crystal & space group & theory & states at Fermi level with spin-orbit coupling [per eV per atom] \\
\hline
TaGeSb & P4/nmm & DFT-r2SCAN & 0.27 \\